DFT results

Ba6SrZrB6O18 [R-3], (10-11) surface plane, BO-terminated, with SrO2 beneath, from the bulk band edges by HSE → CBM depth below vacuum 1.10 eV
Gd2GeO5 [P21/c], (1 0 0) surface plane, terminated by 2 O, with Gd beneath, from the bulk band edges by r²SCAN → CBM depth below vacuum 1.71 eV
BaSiN2 [Cmce], (041) surface, ending in Ba over N and SiN, from the bulk band edges by r²SCAN → CBM depth below vacuum -1.03 eV
Bi2ZnK4 [C2221], (1 1 0) surface plane, terminated by half a layer of K, with K beneath, from the bulk band edges by r²SCAN+rVV10 → CBM depth below vacuum 1.68 eV
CsVO2(SeO3) [P21], (001) surface, ending in O over Se and O, from the bulk band edges by HSE → CBM depth below vacuum 3.59 eV
V2Ca2SrO8 [R-3], (01-15) surface plane, O-terminated, with O and O beneath, from the bulk band edges by r²SCAN → CBM depth below vacuum 3.50 eV
In2F3 [C2/m], (1 0 0) surface plane, In-terminated, with F beneath, from the bulk band edges by r²SCAN → CBM depth below vacuum 3.55 eV
Ga7Te10 [R32], (11-20) surface plane, terminated by 2 Te, with 2 Ga and Te beneath, from the bulk band edges by r²SCAN+rVV10 → CBM depth below vacuum 4.23 eV
BaCa2(CO3)2F2 [Cmcm], (100) surface, ending in half a plane of BaF2 over CaO, from the bulk band edges by HSE → CBM depth below vacuum -0.10 eV
PdK2RbF5 [P4/mbm], (1 1 0) surface plane, terminated by half a layer of Rb2F2, with K beneath, from the bulk band edges by r²SCAN → CBM depth below vacuum 2.83 eV
Sr6Y2Al4O15 [C2], (100) surface, ending in O over O and SrYO, from the bulk band edges by HSE → CBM depth below vacuum 1.11 eV
BeGeAsP [Cc], (0 1 0) surface plane, GeAs-terminated, with BeP beneath, from the bulk band edges by HSE → CBM depth below vacuum 4.11 eV
SrZnCrP2O8 [P-1], (0 0 1) surface plane, Sr-terminated, with O beneath, from the bulk band edges by r²SCAN+U → CBM depth below vacuum 0.75 eV
LaAsS3 [Pna21], (1 0 0) surface plane, terminated by S (out of AsS), with As (out of AsS), La, S, S, S, S, La, AsS, AsS and La beneath, from the bulk band edges by r²SCAN → CBM depth below vacuum 3.62 eV
Ba3GeO [Pnma], (0 0 1) surface plane, terminated by 2 Ba, with Ba beneath, from the bulk band edges by r²SCAN+rVV10 → CBM depth below vacuum 1.45 eV
nowackiite (Zn3Cu6As4S12), (11-20) surface plane, As-terminated, with S and ZnS beneath, from the bulk band edges by HSE → CBM depth below vacuum 3.92 eV
Sr3GaN3 [P63/m], (10-11) surface, ending in Sr over N, from the bulk band edges by r²SCAN → CBM depth below vacuum 1.49 eV
CaAl4O7 [C2/c], (110) surface, ending in half a plane of O over Al and CaO2, from the bulk band edges by HSE → CBM depth below vacuum 1.33 eV
In2Cu2O5 [Pna21], (1 1 0) surface plane, O-terminated, with Cu, InO (out of In2O) and InO3 beneath, from the bulk band edges by r²SCAN → CBM depth below vacuum 4.29 eV
double perovskite TaCrCa2O6, (0 1 0) surface plane, terminated by 2 O, with Ca beneath, from the bulk band edges by HSE → CBM depth below vacuum 2.60 eV
GaAgTeSe [Cc], (1 1 0) surface plane, Ag-terminated, with Te and Ag beneath, from the bulk band edges by HSE → CBM depth below vacuum 4.02 eV
Ba2GeAs2 [P21/c], (0 1 0) surface plane, Ba-terminated, with Ba and 2 As beneath, from the bulk band edges by r²SCAN+rVV10 → CBM depth below vacuum 2.01 eV
Al(OH)2I·2H2O [C2/c], (1 0 0) surface plane, terminated by half a layer of H, with H beneath, from the bulk band edges by r²SCAN+rVV10 → CBM depth below vacuum 1.03 eV
Co3Mg2O8 [P-1], (0 1 0) surface plane, O-terminated, with O and Mg beneath, from the bulk band edges by HSE → CBM depth below vacuum 5.06 eV